Simulation summary

Within revPBE, the neutral point defect As_P (site 3 of 3) in Ga2AsP (space group P3m1) (36 atoms/cell) is found to have a calculated widest gap near the Fermi level of 1.082 eV and a calculated gap between filled and empty levels of 1.082 eV. In experiments on undoped GaP0.5As0.5 (alloy, F-43m), the band gap is 2.05 eV. A freestanding sheet of β-gallium monotelluride (thickness of 2 layers) was studied in PBE+D4, where its ionization energy equals 4.88 eV. Measurements on GaTe (C2/m) find an ionisation energy of 4.95 eV. Within DFT-PBEsol, the neutral point defect Ga_Zn in AlZnGaO4 (space group R3m) (28 atoms/cell) is found to have a mean outward shift of the defect site's first shell of neighbours of -0.086 Å and a largest shift of a host atom of 0.102 Å. The (0001) surface of hcp Ge (space group P63/mmc) (7.5 Å film) was studied in DFT-r2SCAN, where its surface energy equals 0.52 J/m2. When Ge (Fd-3m) is measured, the surface energy is 1.06 J/m² ({111} implied). Within HSE06@PBE, the (110) surface of RbAu (space group Pm-3m) (8.9 Å film) is found to have a calculated band gap of 1.22 eV. The point defect Cd_Mg in VMg2Br6 (space group P-31m) (1/6 substitution) was studied in DFT-PBEsol, where its lattice constant a equals 6.579 Å, its lattice constant c equals 5.946 Å, its mean distance from the doped site to its 6 nearest neighbours equals 2.740 Å and its change in volume per atom equals 1.235 %. Within DFT-r2SCAN, a freestanding sheet of TiZrN2Cl2 (space group P2/m) (1L nanosheet) is found to have an electron affinity of 5.54 eV. A (100)-oriented surface of GaScO3 (space group C2/m) (t_film = 6.3 Å) was studied in DFT-PBE, where its electron affinity equals 2.97 eV. Al9Nb2Ti (space group C2/m) was studied in DFT-r2SCAN, where its formation energy equals -0.47 eV/atom. A (001)-oriented surface of PdCo (space group C2/m) (t_film = 17.5 Å) was studied in MEAM (force field), where its surface energy equals 2.03 J/m2. A (010)-oriented surface of Co2WVSi2 (space group Pmc2_1) (t_film = 20.4 Å) was studied in DFT-PBEsol, where its mean distance to the nearest neighbour equals 2.318 Å, its distance between the film's outermost nuclei equals 19.14 Å and its shortest distance between two atoms equals 2.201 Å. Within DFT-PBE, a (11-20)-oriented surface of cadmium tin diphosphide (CdSnP2) (space group R3m) (t_film = 8.5 Å) is found to have a calculated band gap of 0.56 eV. When bulk CdSnP2 (chalcopyrite, I-42d) is measured, the band gap is 1.17 eV (direct, lowest interband transition A). A sheet of Ga2SeS (space group P3m1) (4 layers) was studied in MACE-MPA-0+D3(BJ) (machine-learned potential), where its cleavage energy equals 0.37 J/m2. A neutral Se vacancy in HfSSe (space group P3m1) (under +1.5% of biaxial strain in the (0001) plane, 27-atom cell, from the pure elements) was studied in r2SCAN+D3(BJ)+SOC (remark: doubtful: it includes the strain energy of another functional's geometry), where its formation energy equals 3.95 eV. Within DFT-r2SCAN, the (111) surface of Sn (space group Fm-3m) (8.2 Å film) is found to have a mean distance to the nearest neighbour of 3.148 Å, a distance between the film's outermost nuclei of 4.938 Å and a shortest distance between two atoms of 3.148 Å. Within DFT-PBE, the neutral point defect V_P (next to 4 Al) in Al4GaP5 (space group I-4) (30 atoms/cell) is found to have a calculated widest gap near the Fermi level of 0.945 eV and a calculated gap between filled and empty levels of 0.000 eV.